Simulation summary

| Crystal | Case | Functional | Remark | Nuclear quadrupole coupling constant C_Q of ¹⁷O [MHz] |
|---|---|---|---|---|
| amorphous In-Ga-Zn-O (In:Ga:Zn = 5:1:6) | O atom (bonded to 2 In, 1 Ga and 1 Zn; 2.69 Å from the defect) at an O vacancy (charge 0; the missing O was bonded to 2 In, 1 Ga and 1 Zn; nearest metals Ga at 1.6 Å, In at 1.8 Å, Zn at 2.3 Å, In at 2.7 Å and In at 3.5 Å) | HSE06 on r²SCAN geometries | such values missed their lab check; a learned potential made the glass | 4.02 |